Computed values

r2SCAN+U run on VOF2 in I41 finished: average volume per atom = 16 A^3/atom